First-principles data

formula & symmetry & case & theory & remark & Bader charge of the Sn atom (defect charge +1) [e] \\
\hline
Al$_8$SbAs$_7$ & F-43m, #216 & Sn$_\text{As}$ defect, ordered alloy, 24g site, 4 Al neighbours at a mean 2.47 Å & DFT-r2SCAN & this charge state isn't settled & -1.45 \\